Q: What does hybrid DFT (HSE06) give for Cs2SCl4Br2 in I4/mmm?
A: The c13 is 6.04 GPa, the c33 is 13.20 GPa, the c44 is 5.52 GPa, the isotropic Poisson ratio (VRH) is 0.263, the longitudinal wave velocity of the polycrystalline aggregate is 2.208 km/s and the shear sound speed (polycrystalline) is 1.253 km/s.

Q: What does DFT (PBEsol) give for FrCsAg2Te2 in P-3m1?
A: The c13 is 11.15 GPa, the c33 is 32.88 GPa, the c44 is 11.77 GPa, the isotropic Poisson ratio (VRH) is 0.268, the longitudinal wave velocity of the polycrystalline aggregate is 2.730 km/s and the shear sound speed (polycrystalline) is 1.537 km/s.

Task: estimate the DFT (PBEsol) result for rhombohedral Ba2MgCu in R3m.
Answer: c13 7.35 GPa, c33 15.99 GPa, c44 5.69 GPa, isotropic Poisson ratio (VRH) 0.362, longitudinal wave velocity of the polycrystalline aggregate 2.225 km/s and shear sound speed (polycrystalline) 1.035 km/s

Q: What does DFT (PBEsol) give for tetragonal ZrAgGa in I4mm?
A: The c13 is 94.74 GPa, the c33 is 160.4 GPa, the c44 is 72.04 GPa, the polarization-averaged intraband plasma energy is 4.313 eV, the Drude plasma frequency for light polarized in the basal plane is 4.604 eV and the ħω_p,c is 3.662 eV.

Task: estimate the DFT (PBEsol) result for rhombohedral InLaTe2 in R3m.
Answer: c13 25.29 GPa, c33 46.95 GPa, c44 17.84 GPa, isotropic Poisson ratio (VRH) 0.313, longitudinal wave velocity of the polycrystalline aggregate 2.840 km/s and shear sound speed (polycrystalline) 1.483 km/s

Q: What does DFT (PBEsol) give for Mg2BeZnSe4 in I-42m?
A: The c13 is 47.65 GPa, the c33 is 85.68 GPa, the c44 is 28.04 GPa, the isotropic Poisson ratio (VRH) is 0.326, the longitudinal wave velocity of the polycrystalline aggregate is 4.689 km/s and the shear sound speed (polycrystalline) is 2.384 km/s.

Task: estimate the DFT (PBEsol) result for rhombohedral Sc5InAlN7 in R3m.
Answer: c13 100.9 GPa, c33 430.8 GPa, c44 125.0 GPa, isotropic Poisson ratio (VRH) 0.231, longitudinal wave velocity of the polycrystalline aggregate 8.908 km/s and shear sound speed (polycrystalline) 5.270 km/s

Task: estimate the DFT (PBEsol) result for tetragonal V2Al in I4/mmm.
Answer: c13 101.8 GPa, c33 247.8 GPa, c44 123.4 GPa, polarization-averaged intraband plasma energy 4.029 eV, Drude plasma frequency for light polarized in the basal plane 4.688 eV and ħω_p,c 2.174 eV

Q: What does rVV10 give for rhombohedral SbAlSe3 in R3m?
A: The c13 is 20.46 GPa, the c33 is 46.73 GPa, the c44 is 10.78 GPa and the isotropic Poisson ratio (VRH) is 0.350.

Task: estimate the DFT (LDA) result for trigonal SrAg2Se2 in P-3m1.
Answer: c13 47.93 GPa, c33 93.95 GPa, c44 14.68 GPa, isotropic Poisson ratio (VRH) 0.365, longitudinal wave velocity of the polycrystalline aggregate 3.700 km/s and shear sound speed (polycrystalline) 1.705 km/s

Q: What does DFT (PBEsol) give for tetragonal ordered Ga2CS0.5Se0.5 in I-4?
A: The c13 is 81.25 GPa, the c33 is 160.5 GPa, the c44 is 85.75 GPa, the longitudinal wave velocity of the polycrystalline aggregate is 6.020 km/s, the shear sound speed (polycrystalline) is 3.455 km/s and the Debye temperature from elastic wave velocities is 451.2 K.

Task: estimate the GAM result for rhombohedral ordered Mg0.25Cd0.5Zn0.25Te in R3m.
Answer: c13 17.92 GPa, c33 57.84 GPa, c44 12.34 GPa, isotropic Poisson ratio (VRH) 0.300, longitudinal wave velocity of the polycrystalline aggregate 3.211 km/s and shear sound speed (polycrystalline) 1.715 km/s